DFT results

Task: estimate the r2SCAN+rVV10 result for a film of Ti(0001) on Bi2O3(−101) (remark: the interface didn't stay intact).
Answer: interfacial spacing d -0.28 Å